DFT results

| Formula | Symmetry | Case | Theory | Remark | Result |
|---|---|---|---|---|---|
| lead monoselenide (PbSe) | Cmcm | interstitial hydrogen atom | r²SCAN+rVV10, against HSE06's band edges | - | depth of the deepest CTL from the closest band edge 0.25 eV; donor level below the CBM 0.25 eV; EA − EV 1.07 eV; formation energy of H_i⁺ at the VBM 0.77 eV |
| La1 Mg3 Sb3 | R3̄ | zinc incorporated on the lanthanum sublattice | a hydrogen-like model (on r²SCAN+rVV10's band mass) | a hydrogen-like estimate | depth of the deepest CTL from the closest band edge 0.01 eV; Zn acceptor level above the valence band maximum 0.01 eV |
| Ba1 C3 Sr1 | P2₁/m | nitrogen incorporated on the carbon sublattice | a hydrogen-like model (on r²SCAN+rVV10's band mass) | a hydrogen-like estimate | depth of the deepest CTL from the closest band edge 0.03 eV; dopant donor level below the CBM 0.03 eV |
| B1 Be4 P1 S4 | Pmn2₁ | lithium incorporated on the beryllium sublattice | r²SCAN, against HSE06's band edges | - | depth of the deepest CTL from the closest band edge 0.85 eV; dopant acceptor ionisation energy from the valence-band edge 0.85 eV |
| Sr3Bi2Se6 | R-3m | Mg on Bi's site | r²SCAN+rVV10, against HSE06's band edges | - | depth of the deepest CTL from the closest band edge 0.11 eV; donor level below the CBM 1.13 eV; Mg acceptor level above the valence band maximum 0.11 eV |
| Cu2 Hg1 Se3 Sn1 Te1 | Cm | interstitial hydrogen atom | a hydrogen-like model (on r²SCAN+rVV10's band mass) | a hydrogen-like estimate | depth of the deepest CTL from the closest band edge 0.01 eV; donor level below the CBM 0.01 eV |
| PdSe2O5 | C2/c | As on Se's site | r²SCAN+rVV10, against HSE06's band edges | - | depth of the deepest CTL from the closest band edge 0.88 eV; dopant acceptor ionisation energy from the valence-band edge 0.88 eV |
| CuAlBr4 | Pna21 | Se on Br's site | r²SCAN+rVV10, against HSE06's band edges | - | depth of the deepest CTL from the closest band edge 1.90 eV; EA − EV 1.90 eV; classical capture barrier height in the configuration coordinate diagram 2.49 eV |
| BaBiO2(NO3) | Cm | Si on N's site | r²SCAN, against HSE06's band edges | - | depth of the deepest CTL from the closest band edge 0.89 eV; dopant acceptor ionisation energy from the valence-band edge 0.89 eV |
| Ag1 S1 Sb1 | Pnma | palladium incorporated on the silver sublattice | r²SCAN+rVV10, against HSE06's band edges | - | depth of the deepest CTL from the closest band edge 0.29 eV; EA − EV 0.29 eV; classical capture barrier height in the configuration coordinate diagram 0.68 eV; acceptor PL peak energy 0.41 eV |
| tetraarsenic trisulfide (As₄S₃) | Pnma | interstitial hydrogen atom | r²SCAN+rVV10, against HSE06's band edges | relaxed again to a volume 9% larger than its try's | depth of the deepest CTL from the closest band edge 1.28 eV; donor level below the CBM 1.28 eV; EA − EV 1.47 eV; formation energy of H_i⁺ at the VBM 0.50 eV |
| ordered ZnGa₀.₇₅Al₁.₂₅O₄ | P2 | interstitial gold atom | r²SCAN, against HSE06's band edges | - | depth of the deepest CTL from the closest band edge 1.27 eV |
| Ag2 Cd1 Ge1 Te4 | I4̄ | interstitial hydrogen atom | r²SCAN+rVV10, against HSE06's band edges | - | depth of the deepest CTL from the closest band edge 0.18 eV; donor level below the CBM 0.18 eV; EA − EV 0.64 eV; formation energy of H_i⁺ at the VBM 1.18 eV |
| ordered CuGa₀.₇₅Al₀.₂₅Te₂ | P4̄m2 | interstitial hydrogen atom | r²SCAN+rVV10, against HSE06's band edges | - | depth of the deepest CTL from the closest band edge 0.27 eV; donor level below the CBM 0.27 eV; EA − EV 0.43 eV; formation energy of H_i⁺ at the VBM 1.51 eV |
| Be4 Po1 Se3 | Pm | interstitial hydrogen atom | r²SCAN+rVV10, against HSE06's band edges | - | depth of the deepest CTL from the closest band edge 0.17 eV; donor level below the CBM 1.74 eV; EA − EV 0.17 eV; formation energy of H_i⁺ at the VBM 2.01 eV |
| B1 Ba2 S6 | P2₁/c | cesium incorporated on the barium sublattice | r²SCAN+rVV10, against HSE06's band edges | - | depth of the deepest CTL from the closest band edge 0.69 eV; EA − EV 0.69 eV |
| In1 Li13 Nb14 O28 | R3 | interstitial hydrogen atom | r²SCAN, against HSE06's band edges | - | depth of the deepest CTL from the closest band edge 0.85 eV; EA − EV 1.04 eV; formation energy of H_i⁺ at the VBM 1.93 eV |
| silicon dicarbodiimide (Si(CN₂)₂) | Pn3̄m | boron incorporated on the carbon sublattice | r²SCAN, against HSE06's band edges | - | depth of the deepest CTL from the closest band edge 2.21 eV; EA − EV 2.21 eV; classical capture barrier height in the configuration coordinate diagram 2.47 eV; acceptor PL peak energy 2.65 eV |
| CsZnI3 | Cmc21 | Te on I's site | r²SCAN+rVV10, against HSE06's band edges | - | depth of the deepest CTL from the closest band edge 1.63 eV; donor level below the CBM 3.20 eV; dopant acceptor ionisation energy from the valence-band edge 1.63 eV |
| ordered BeTe₀.₅Se₀.₅ | Cmmm | arsenic incorporated on the selenium sublattice | r²SCAN+rVV10, against HSE06's band edges | - | depth of the deepest CTL from the closest band edge 0.75 eV; EA − EV 0.75 eV; classical capture barrier height in the configuration coordinate diagram 4.01 eV; acceptor PL peak energy 2.07 eV |
| Ag1 Al6 Ga1 In8 O24 | P6̄m2 | oxygen vacancy | r²SCAN, against HSE06's band edges | - | depth of the deepest CTL from the closest band edge 0.80 eV |
| I3 O1 Pa1 | Cmcm | zirconium incorporated on the protactinium sublattice | r²SCAN+rVV10, against HSE06's band edges | - | depth of the deepest CTL from the closest band edge 0.61 eV; dopant acceptor ionisation energy from the valence-band edge 0.61 eV |
| Ag2 Cu1 P1 Se4 | I4̄ | arsenic incorporated on the selenium sublattice | r²SCAN, against HSE06's band edges | - | depth of the deepest CTL from the closest band edge 0.47 eV; dopant acceptor ionisation energy from the valence-band edge 0.81 eV |
| ordered Mg₀.₂Cd₀.₈Te | I4̄m2 | sodium incorporated on the cadmium sublattice | r²SCAN+rVV10, against HSE06's band edges | - | depth of the deepest CTL from the closest band edge 0.25 eV; dopant acceptor ionisation energy from the valence-band edge 0.25 eV |
| ordered CuGa₀.₅Al₀.₅O₂ | Pc | nitrogen incorporated on the oxygen sublattice | r²SCAN, against HSE06's band edges | - | depth of the deepest CTL from the closest band edge 0.20 eV; EA − EV 1.55 eV; classical capture barrier height in the configuration coordinate diagram 1.06 eV; acceptor PL peak energy 1.21 eV |
| alpha-tellurium(IV) oxide | - | antimony incorporated on the tellurium sublattice | r²SCAN, against HSE06's band edges | - | depth of the deepest CTL from the closest band edge 1.23 eV; dopant acceptor ionisation energy from the valence-band edge 1.23 eV |
| lead monosulfide (PbS) | Pnma | interstitial hydrogen atom | r²SCAN+rVV10, against HSE06's band edges | - | depth of the deepest CTL from the closest band edge 0.24 eV; donor level below the CBM 0.24 eV; EA − EV 1.45 eV; formation energy of H_i⁺ at the VBM 0.46 eV |
| Bi2Al4O9 | Pbam | interstitial F | r²SCAN, against HSE06's band edges | - | depth of the deepest CTL from the closest band edge 0.91 eV; EA − EV 0.91 eV |
| Be1 S3 Zn2 | Cc | phosphorus incorporated on the sulfur sublattice | r²SCAN+rVV10, against HSE06's band edges | - | depth of the deepest CTL from the closest band edge 1.11 eV; EA − EV 1.11 eV; classical capture barrier height in the configuration coordinate diagram 5.49 eV; acceptor PL peak energy 2.85 eV |
| Cd2Zn2PSe2Br | Pc | Li on Zn's site | r²SCAN+rVV10, against HSE06's band edges | - | depth of the deepest CTL from the closest band edge 0.80 eV; EA − EV 0.80 eV |
| Be4 Po1 Te3 | P4̄3m | interstitial hydrogen atom | r²SCAN+rVV10, against HSE06's band edges | - | depth of the deepest CTL from the closest band edge 0.68 eV; donor level below the CBM 1.52 eV; EA − EV 0.68 eV; formation energy of H_i⁺ at the VBM 1.54 eV |
| K8Ag8Mg8HfSn7O32 | P1 | Pd on Ag's site | r²SCAN+rVV10, against HSE06's band edges | - | depth of the deepest CTL from the closest band edge 0.90 eV; donor level below the CBM 1.89 eV; EA − EV 2.00 eV; classical capture barrier height in the configuration coordinate diagram 2.18 eV; acceptor PL peak energy 1.59 eV |